Simulation summary

At the DFT-PBE level, hexagonal La3Sb2Te3 (space group P63/mcm, no. 193) shows a theoretical density of 6.67 g/cm^3, a decomposition energy ΔE_d (compound minus competing phases) of 115 meV/atom, a cohesive energy per atom of 4.43 eV atom⁻¹ and a density of states at the Fermi energy of 0.77 per eV per atom.
According to DFT-PBE, orthorhombic Dy2F4S (space group Immm, no. 71) has a V/N of 17 A^3/atom.